When a free-standing (100) film of 6 cation layers cut from polar orthorhombic (Pca21) Hf0.5Zr0.5O2 (polar axis c, Hf and Zr in alternate planes, 1×2 cell, bare, doped with 2 Dy for Hf and 1 O vacancy per 51 Å² cell, dopants in the middle layers) is calculated with one-shot HSE06 on r2SCAN+rVV10 orbitals and geometries (remark: not checked against measurements; the doped film is only metastable; includes a rearrangement of a face), the doping energy per Dy atom, bixbyite Dy2O3 source and m-HfO2 sink is 0.563 eV per Dy.